formula  symmetry  method  stabilisation energy of the polar phase relative to the non-polar reference [meV atom⁻¹]  barrier height ΔE for switching the polarization from +P to −P [meV atom⁻¹]
Mg<sub>5</sub>Mo<sub>6</sub>O<sub>15</sub>  #119  r2SCAN, an upper bound  0.0  0.0